{"formula": "YbRhIn5", "sg": "P4/mmm", "xc": "r2SCAN meta-GGA", "shortest Rh–In bond length [angstrom]": 2.75, "NN In–In separation [angstrom]": 2.98, "shortest Yb–In bond length [angstrom]": 3.22}
{"formula": "TlPdF3", "sg": "Pm-3m", "xc": "HSE06 hybrid DFT", "theoretical electronic band gap [eV]": 3.5}
{"formula": "Ca3Si2As4", "sg": "P2_1/c", "xc": "r2SCAN meta-GGA", "effective electron mass at 14° to the a* axis [m_0]": 0.32, "electron mass 14° off the c-axis [m_0]": 0.63, "electron effective mass along b [m_0]": 1.1}
{"formula": "TaFe4Ir", "sg": "F-43m", "xc": "r2SCAN meta-GGA", "unscreened Drude plasma frequency ħω_p [eV]": 2.99, "energy of the lowest plasmon mode [eV]": 21.59, "solar energy absorption of an opaque layer [%]": 39, "T_lum (film thickness 10 nm) [%]": 15, "average imaginary part of the interband relative permittivity (800–2500 nm)": 51}
{"formula": "Ba3Sn4Bi", "sg": "I4/mcm", "xc": "r2SCAN meta-GGA", "unscreened plasma frequency [eV]": 1.73, "√⟨v_F²⟩ [×10⁵ m/s]": 2.56, "ρλ [×10⁻¹⁶ Ω m²]": 46.1, "min. plasma freq. [eV]": 1.43, "largest principal plasma frequency [eV]": 1.87, "resistivity scaling figure of merit ρλ for the best axis [×10⁻¹⁶ Ω m²]": 40.3}
{"formula": "Zr2PdZn2", "sg": "P4/mbm", "xc": "r2SCAN meta-GGA", "cell volume per atom [Å3/atom]": 18}
{"formula": "LaY2Al2", "sg": "P4/mbm", "xc": "r2SCAN meta-GGA", "C11 [GPa]": 97.9, "C12 [GPa]": 39.0, "C13 [GPa]": 34.8, "C33 [GPa]": 73.5, "C44 [GPa]": 42.5, "C66 [GPa]": 37.5}
{"formula": "Sr2ZnSbP", "sg": "Cmc21", "xc": "r²SCAN+rVV10", "conduction-band effective mass [m_0]": 0.62}